DFT (LDA) predicts that YPt<sub>2</sub>Zn<sub>3</sub> in Imm2 (remark: doubtful: it includes the strain energy of another functional's geometry) has a formation energy of -0.70 eV/atom.
DFT (r2SCAN) predicts that MgScCu<sub>3</sub>Ag in R3m has a calculated band gap of 0.00 eV.